Calculated properties

FeRh2In in P4/mmm (-4.5% uniaxial strain along [100], other dimensions held) was studied in PBEsol, where its density of states N(E) averaged over approximately E_F ± 0.2 eV equals 0.848 states/eV per atom, its mean magnitude of the group velocity on the Fermi surface equals 2.388 10⁵ m/s, its spin polarisation in the vicinity of the Fermi level equals -67.79 %, its maximum spin magnetic moment on a single atom equals 3.169 μB, its strain energy per atom equals 22.39 meV atom⁻¹ and its uniaxial stress σ (positive in tension) equals -11.45 GPa.
Within r²SCAN, AlWCN in P3m1 is found to have a density of states N(E) averaged over approximately E_F ± 0.2 eV of 0.233 states/eV per atom, a mean magnitude of the group velocity on the Fermi surface of 4.063 10⁵ m/s, a directionally averaged bare plasma frequency of 3.008 eV, an in-plane Drude plasma frequency of 3.039 eV, an intraband plasma energy for polarisation parallel to the c axis of 2.946 eV and a product of resistivity and electron mean free path, averaged over directions of 24.30 10⁻¹⁶ Ω m².
GaAl2N2P in P3m1 (-1.5% uniaxial deformation along [11-20]) was studied in HSE06, where its density of states N(E) averaged over approximately E_F ± 0.2 eV equals 0.038 states/eV per atom.
Within rVV10, TaHfMoS6 (tantalum hafnium molybdenum sulfide) in P3m1 is found to have a density of states N(E) averaged over approximately E_F ± 0.2 eV of 0.382 states/eV per atom, a Voigt–Reuss–Hill shear modulus of 26.53 GPa, a VRH-averaged elastic modulus E of 67.95 GPa, an elastic stiffness coefficient c11 of 171.1 GPa, an elastic stiffness coefficient c12 of 62.20 GPa and an elastic stiffness coefficient c13 of 11.43 GPa.
Within PBEsol, intermetallic Ca3Cd in Pm-3m is found to have a density of states N(E) averaged over approximately E_F ± 0.2 eV of 1.260 states/eV per atom.
Within LDA, ZnBiTe (zinc bismuth telluride) in Pmn21 (constrained to the NiBiTe lattice) (remark: doubtful) is found to have a density of states N(E) averaged over approximately E_F ± 0.2 eV of 0.381 states/eV per atom.
intermetallic PtAg2Cu3 in P2/m was studied in HISS, where its density of states N(E) averaged over approximately E_F ± 0.2 eV equals 0.215 states/eV per atom.
Within MS-PBEl, CaWF6 (calcium tungsten fluoride) in Fm-3m (remark: doubtful: the average over energy may be far from the value at the Fermi level itself, and can even change the other way) is found to have a density of states N(E) averaged over approximately E_F ± 0.2 eV of 1.922 states/eV per atom.
Within PBEsol, EuGe2-type barium silicide (+1.2% uniaxial deformation along [0001]) is found to have a density of states N(E) averaged over approximately E_F ± 0.2 eV of 0.365 states/eV per atom, a mean magnitude of the group velocity on the Fermi surface of 5.973 10⁵ m/s, a strain energy per atom of 0.799 meV atom⁻¹ and a uniaxial stress σ (positive in tension) of 0.718 GPa.
Within AM05, intermetallic MnAgZnIn in P4mm (uniaxial ε_[110] = -2.25%, ε_⊥ = 0) (remark: doubtful) is found to have a density of states N(E) averaged over approximately E_F ± 0.2 eV of 0.523 states/eV per atom and a spin polarisation in the vicinity of the Fermi level of -16.07 %.
Rh2CuGa in Fm-3m (on the lattice of Rh2CuSn) was studied in r2SCAN+rVV10, where its density of states N(E) averaged over approximately E_F ± 0.2 eV equals 1.013 states/eV per atom, its mean magnitude of the group velocity on the Fermi surface equals 3.507 10⁵ m/s, its directionally averaged bare plasma frequency equals 5.778 eV and its product of resistivity and electron mean free path, averaged over directions equals 7.860 10⁻¹⁶ Ω m².
PdCuSi2 in P4/mmm was studied in optB88-vdW, where its density of states N(E) averaged over approximately E_F ± 0.2 eV equals 0.389 states/eV per atom.
Within LDA, intermetallic Mn3FeAl4 in P4/mmm (under biaxial strain of +3% in the (110) plane, other dimensions fixed) is found to have a density of states N(E) averaged over approximately E_F ± 0.2 eV of 0.865 states/eV per atom, a spin polarisation in the vicinity of the Fermi level of -32.59 % and a maximum spin magnetic moment on a single atom of 2.018 μB.
Within MN12-L, bismuth oxytelluride in I4/mmm (under biaxial strain of +1.6% in the (110) plane, other dimensions fixed) is found to have a density of states N(E) averaged over approximately E_F ± 0.2 eV of 0.051 states/eV per atom.
intermetallic LaPd2Ga in R-3m was studied in optB86b-vdW, where its density of states N(E) averaged over approximately E_F ± 0.2 eV equals 0.518 states/eV per atom and its mean magnitude of the group velocity on the Fermi surface equals 5.539 10⁵ m/s.
Within optB86b-vdW, In3NAsSb in P3m1 (+0.5% uniaxial deformation along [1-100]) is found to have a density of states N(E) averaged over approximately E_F ± 0.2 eV of 0.177 states/eV per atom.